With r²SCAN, we obtain for InGaS₃ (space group Cc, no. 9) an incompressibility of 28 GPa. Calculations on Nb₄V₂Si₅ (space group Ibam, no. 72) with r²SCAN yield a volumetric mass density of 6.35 g cm⁻³, a formation energy with respect to competing phases of -15 meV/atom, a cohesive energy per atom of 5.99 eV per atom and a density of states at the Fermi energy of 0.56 per eV per atom. Calculations on Mg₄(BH₄)(BO₃)₂F (space group C2, no. 5) with r²SCAN+rVV10 yield a volumetric mass density of 1.70 g cm⁻³, a formation energy with respect to competing phases of 75 meV/atom and a cohesive energy per atom of 5.09 eV per atom. Calculations on FeAs2O4 (space group P42/mbc) with r²SCAN+U+rVV10 yield a maximum local magnetic moment of 3.43 μB, a saturation magnetization of 0.00 T and an E(lowest non-FM order) − E(FM) of -36.6 meV per magnetic atom.